Computed values

| Crystal | Symmetry | System | Functional | Remark | Result | expt. |
|---|---|---|---|---|---|---|
| L10 PtMn | - | - | HSE06 | doubtful: the run may have ended in a false, metastable or unconverged electronic or spin state | density of states within about 0.4 eV of the Fermi level 0.248 states/eV per atom; largest spin moment on one atom 4.404 μB | ordered moment 4.3 μB (tetragonal, for Mn, 290 K) |
| chromium nickel nitride CrNiN2 | I-42d | (110) slab, 6.1 Å film | LDA | - | net magnetic moment 0.0 μB per atom | - |
| lanthanum osmium germanide LaOsGe3 | I4mm | (100) slab, 4.4 Å film | HSE06 | - | work function 4.2 eV | - |
| MgScAg2F7 | Imm2 | O substituting for F (site 1 of 6), 1 in 28 | r²SCAN | - | substitution energy 3.5 eV | - |
| intermetallic MgHfBi | I4/mmm | Cd on the Mg site, 25% Cd | HISS | - | density of states within about 0.4 eV of the Fermi level 0.336 states/eV per atom | - |
| intermetallic Pt6Ni5Al | C2/m | (100) slab, 19.4 Å film | HSE12 | doubtful | work function 4.7 eV | - |
| strontium aluminum niobate | Fm-3m | Ru on the Nb site, 1 in 4 | MS-PBEl | doubtful: it includes the strain energy of another functional's geometry | substitution energy 6.8 eV | - |
| Ga3N2P | Imm2 | (100) slab, 8.5 Å film | LDA | - | theoretical band gap 1.3 eV | - |
| wollastonite-type calcium metagermanate | - | Te on the Ge site (site 2 of 3), 1 in 6 | HSE06 | - | lattice constant a 7.284 Å; lattice constant b 7.476 Å; lattice constant c 8.277 Å; mean distance from the doped site to its 4 nearest neighbours 1.971 Å; change in volume per atom -0.791 % | - |
| platinum(II) sulfide | P4_2/m | Lu on the Pt site (site 1 of 3), 1 in 16 | PBEsol | - | substitution energy -2.5 eV | - |
| yttrium indium telluride Y6InTe5 | C2/m | - | PBEsol | - | density of states within about 0.4 eV of the Fermi level 0.423 states/eV per atom | - |
| strontium hafnium cobalt oxide Sr4HfCoO8 | Cmmm | neutral vacant O site (next to 1 Hf), 28-atom cell, from the pure elements | r²SCAN+rVV10 | doubtful: it includes the strain energy of another functional's geometry | formation energy 5.1 eV | - |
| Pt3PdSe8 | - | neutral Se vacancy (next to 1 Pd and 2 Pt) in a sheet, 48-atom cell, from the pure elements | PBEsol | - | formation energy 1.8 eV | - |
| GeSiC | P1 | neutral vacant Ge site (site 1 of 4), 48-atom cell | optPBE-vdW | - | density of states within about 0.4 eV of the Fermi level 0.131 states/eV per atom | - |
| samarium ruthenium germanide SmRuGe | P4/nmm | - | PBEsol+DMFT | - | largest lasting moment of a d shell in the paramagnet 0.064 μB; largest instantaneous moment of a d shell 1.468 μB; mass enhancement of the quasiparticles 1.056 | - |
| yttrium ruthenium iron silicide Y2RuFeSi2 | P-4m2 | Ga on the Si site, 1 in 8 | PBEsol | - | density of states within about 0.4 eV of the Fermi level 0.864 states/eV per atom | - |
| zirconium germanide ZrGe3 | Cmcm | (001) slab, 5.7 Å film | LDA | doubtful: it includes the strain energy of another functional's geometry | surface energy 1.4 J/m² | - |
| ordered Rb2S0.5Se0.5 | P4/mmm | (101) slab, 4.5 Å film | r²SCAN | - | electron affinity 0.9 eV | - |
| B2 NiMn | Pm-3m | Li substituting for Mn, 1 in 16 | r²SCAN | - | density of states within about 0.4 eV of the Fermi level 0.427 states/eV per atom; spin polarisation near the Fermi level -27.39 %; net spin moment of the cell 71.87 μB; largest spin moment on one atom 3.834 μB | - |
| intermetallic CaAu4Cd2 | I4/mmm | (100) slab, 7.1 Å film | v2-sregTM | doubtful | density of states within about 0.2 eV of the Fermi level 0.370 states/eV per atom | - |
| InGaB2As4 | P1 | neutral Ga antisite on the In site, 32-atom cell | r²SCAN | - | mean outward shift of the defect site's first shell of neighbours -0.121 Å; largest shift of a host atom 0.150 Å | - |
| ordered ZrSb0.5P0.5 | P6_3/mmc | (11-20) slab, 3.8 Å film | r²SCAN | - | surface energy 1.2 J/m² | - |
| HfTi2N2 | Immm | (010) surface, 6.1 Å film | HSE12s+SOC | - | theoretical band gap 0.0 eV | - |
| titanium tantalum niobium carbide TiTa2NbC4 | P4/mmm | (110) slab, 11.0 Å film | r²SCAN | - | surface energy 1.7 J/m² | - |
| In7GaAl2P6As4 | C2 | - | SG4 | - | formation energy -0.2 eV per atom | - |
| cadmium mercury zinc telluride CdHg2Zn2Te5 | R3m | - | r²SCAN+SOC | - | theoretical smallest direct gap 0.198 eV | - |
| rubidium thallium indium oxide Rb2TlInO4 | P2/m | neutral vacant Rb site (site 2 of 2), 32-atom cell | r²SCAN | - | theoretical widest gap near the Fermi level 1.580 eV; theoretical gap between filled and empty levels 0.000 eV | - |
| Ti6FeIn2 | P-62m | Hf substituting for Ti (13-fold site), 1 in 18 | r²SCAN+SOC | doubtful: it includes the strain energy of another functional's geometry | substitution energy 0.0 eV | - |
| AlB2-type uranium disilicide | - | (11-20) slab, 8.0 Å film | LDA | doubtful: it includes the strain energy of another functional's geometry | surface energy 1.6 J/m² | - |
| intermetallic NiSn | P6_3/mmc | - | LDA | - | density of states within about 0.2 eV of the Fermi level 0.525 states/eV per atom; mean Fermi velocity 6.961 10⁵ m/s | - |
| barium gold oxide Ba4Au2O | I4/mmm | - | HSE06 | - | density of states within about 0.4 eV of the Fermi level 0.611 states/eV per atom | - |
| intermetallic Co2Pt3Ni | P-3m1 | (0001) slab, 19.3 Å film | r²SCAN | - | work function 4.9 eV | - |